First-principles data

formula & case & method & remark & result \\
\hline
a-InZnO (In:Zn = 1:2) & In atom (with a share of the trapped electrons; neighbours O at 2.13, 2.14 and 2.16 Å; nearest metal Zn at 2.72 Å; 1.57 Å from the defect) at an O vacancy with one H 2.5 Å away (charge -1; as H on metal; the missing O was bonded to 1 In and 3 Zn; the metals nearest to the vacant site are In at 1.6 Å, Zn at 1.8 Å, Zn at 1.8 Å, Zn at 2.1 Å and In at 3.4 Å) & LAK on r²SCAN geometries & such values missed their lab check, which had only other elements; a learned potential made the glass; it may ionize in a larger cell; metals trap two of the electrons, and in HSE06 such forms are almost never as stable as charge +1 & ¹¹⁵In quadrupolar coupling constant C_Q 166 MHz; quadrupolar asymmetry parameter ηQ 0.82 \\
amorphous 3:1:1 indium-gallium-zinc oxide & In atom (bonded to 5 O; 2.64 Å from the defect) at interstitial H (charge +1; as a hydroxyl; nearest metals Ga at 2.4 Å, In at 2.6 Å, In at 2.7 Å, Zn at 2.8 Å and In at 3.0 Å) & HSE06 on r²SCAN geometries & such values missed their lab check, which had only other elements; a learned potential made the glass & ¹¹⁵In quadrupolar coupling constant C_Q 292 MHz \\
amorphous In-Ga-Zn oxide (In:Ga:Zn = 1:2:1) & In atom (bonded to 5 O; 2.63 Å from the defect) at interstitial H (charge +1; as a hydroxyl; nearest metals In at 2.6 Å, Zn at 2.7 Å, In at 2.8 Å, Zn at 2.9 Å and In at 3.0 Å) & LAK on r²SCAN geometries & such values missed their lab check, which had only other elements; a learned potential made the glass; the sign means little, as η is near 1 & ¹¹⁵In quadrupolar coupling constant C_Q 217 MHz \\
amorphous 5:1:6 indium-gallium-zinc oxide & In atom (bonded to 6 O; to 5 O without the defect; 3.72 Å from the defect) at an O vacancy (charge +2; the missing O was bonded to 4 Zn; nearest metals Zn at 2.5 Å, Zn at 2.6 Å, Zn at 2.6 Å, Zn at 2.9 Å and Zn at 3.0 Å) & r²SCAN & such values missed their lab check, which had only other elements; a learned potential made the glass & ¹¹⁵In quadrupolar coupling constant C_Q 280 MHz; quadrupolar asymmetry parameter ηQ 0.55 \\
amorphous 2:1:3 indium-gallium-zinc oxide & In atom (bonded to 4 O; 3.70 Å from the defect) at an O vacancy holding one H (charge -1; as H on metal; the missing O was bonded to 3 In; nearest metals In at 2.1 Å, In at 2.6 Å, In at 2.6 Å, Ga at 2.6 Å and Ga at 3.1 Å) & LAK on r²SCAN geometries & such values missed their lab check, which had only other elements; a learned potential made the glass; the structure isn't a minimum in HSE06; it may ionize in a larger cell; metals trap two of the electrons, and in HSE06 such forms are almost never as stable as charge +1 & ¹¹⁵In quadrupolar coupling constant C_Q 84 MHz \\
amorphous In-Ga-Zn oxide (In:Ga:Zn = 2:1:1) & In atom (bonded to 6 O; 3.85 Å from the defect) (the lower in coupling of 2 such) at an O vacancy holding two H (charge 0; as two H on metals; the missing O was bonded to 3 In; nearest metals In at 1.9 Å, In at 2.1 Å, In at 2.3 Å, In at 3.1 Å and Ga at 3.4 Å) & LAK on r²SCAN geometries & such values missed their lab check, which had only other elements; a learned potential made the glass & ¹¹⁵In quadrupolar coupling constant C_Q 122 MHz \\
amorphous 3:2:1 indium-gallium-zinc oxide & In atom (bonded to 6 O; 3.62 Å from the defect) at an O vacancy holding one H (charge -1; as H on metal; the missing O was bonded to 2 In, 1 Ga and 1 Zn; nearest metals Ga at 1.9 Å, Zn at 2.1 Å, In at 2.2 Å, In at 2.4 Å and In at 3.6 Å) & HSE06 on r²SCAN geometries & such values missed their lab check, which had only other elements; a learned potential made the glass; it may ionize in a larger cell; metals trap two of the electrons, and in HSE06 such forms are almost never as stable as charge +1 & ¹¹⁵In quadrupolar coupling constant C_Q 276 MHz \\
amorphous 10:1:1 indium-gallium-zinc oxide & In atom (bonded to 5 O; 2.79 Å from the defect) at an O vacancy with one H 2.7 Å away (charge -1; as H on metal; the missing O was bonded to 3 In; the metals nearest to the vacant site are Ga at 1.6 Å, In at 2.1 Å, In at 2.1 Å, In at 2.2 Å and In at 3.9 Å) & r²SCAN & such values missed their lab check, which had only other elements; a learned potential made the glass; it may ionize in a larger cell; metals trap two of the electrons, and in HSE06 such forms are almost never as stable as charge +1 & ¹¹⁵In quadrupolar coupling constant C_Q -173 MHz; quadrupolar asymmetry parameter ηQ 0.12 \\
In2O3 (amorphous) & In atom (bonded to 5 O; to 4 O without the defect; 2.84 Å from the defect) at interstitial H (charge -1; as a hydroxyl; nearest metals In at 2.7 Å, In at 2.8 Å, In at 2.9 Å, In at 3.2 Å and In at 3.7 Å) & HSE06 on r²SCAN geometries & such values missed their lab check, which had only other elements; a learned potential made the glass; metals trap two of the electrons, and in HSE06 such forms are almost never as stable as charge +1 & ¹¹⁵In quadrupolar coupling constant C_Q 104 MHz \\
amorphous In-Zn oxide (In:Zn = 2:1) & In atom (with a share of the trapped electrons; neighbours O at 2.18, 2.19, 2.24 and 2.33 Å; nearest metal In at 3.14 Å; 2.86 Å from the defect) at interstitial H (charge -1; as a hydroxyl; nearest metals Zn at 2.3 Å, In at 2.5 Å, In at 2.7 Å, In at 2.8 Å and In at 2.9 Å) & LAK on r²SCAN geometries & such values missed their lab check, which had only other elements; a learned potential made the glass; it may ionize in a larger cell; metals trap two of the electrons, and in HSE06 such forms are almost never as stable as charge +1 & ¹¹⁵In quadrupolar coupling constant C_Q 295 MHz; quadrupolar asymmetry parameter ηQ 0.65 \\
a-InZnO (In:Zn = 5:1) & In atom (bonded to 6 O; 2.59 Å from the defect) at interstitial H (charge +1; as a hydroxyl; nearest metals In at 2.5 Å, In at 2.6 Å, In at 2.7 Å, In at 2.8 Å and Zn at 2.9 Å) & r²SCAN & such values missed their lab check, which had only other elements; a learned potential made the glass & ¹¹⁵In quadrupolar coupling constant C_Q 101 MHz; quadrupolar asymmetry parameter ηQ 0.45 \\
amorphous In-Zn oxide (In:Zn = 1:1) & In atom (bonded to 6 O; 2.95 Å from the defect) at interstitial H (charge +1; as a hydroxyl; nearest metals Zn at 2.5 Å, Zn at 2.5 Å, In at 2.7 Å, In at 3.0 Å and In at 3.0 Å) & r²SCAN & such values missed their lab check, which had only other elements; a learned potential made the glass & ¹¹⁵In quadrupolar coupling constant C_Q -176 MHz; quadrupolar asymmetry parameter ηQ 0.55 \\